Formula	Symmetry	Case	Theory	Remark	Electron work function [eV]	experiment
FeNiB	Ima2	(010) surface, 7.5 Å film	r²SCAN	-	3.80	-
Ge2Si5C(100) slab	I-4	7.9 Å film	SCAN	-	4.79	-
ZrAlC2(110) slab	P4/mmm	11.4 Å film	LDA	-	4.40	-
In2SbBi	-	Ge_{Bi} (site 2 of 3) in a sheet, 1 in 6	r²SCAN	doubtful	4.88	-
LaGaSb2(110) slab	C222_1	4.3 Å film	r²SCAN	-	4.65	-
AuCu3-type LaPd3(111) slab	-	7.2 Å film	optB88-vdW	-	3.83	-
ReFe3(0001) slab	P6_3/mmc	6.0 Å film	r²SCAN	doubtful	5.09	-
C11b MoSi2(001) slab	-	15.7 Å film	PBE	-	4.46	MoSi2 (I4/mmm): work function = 4.73 eV
TaWMo(010) slab	Fmm2	9.1 Å film	PBE	-	4.71	-
NiAl2	-	slab cut parallel to the (001) plane, about 12 Å thick ({001} on the underlying tetragonal axes)	r²SCAN	-	4.12	-
CSi2	C2/m	(010) surface, 8.1 Å film	PBE	-	4.50	-
AgCd	-	slab cut parallel to the (11-20) plane, about 8 Å thick, with Zn for the outermost Ag	revPBE	-	3.46	-